Simulation summary

WC predicts that Ba2Pb2P2O (I4/mmm) has a DOS within ~0.2 eV of E_F of 0.159 states/eV per atom.